DFT results

GGA-PBE run on CaMgS2 [Fd-3m] (remark: doubtful: it includes the strain energy of another functional's geometry) finished: formation energy = -1.8 eV per atom
PET-OMat-S (machine-learned potential) run on Ti3TaSi3Ge [Pm] finished: formation energy = -0.6 eV per atom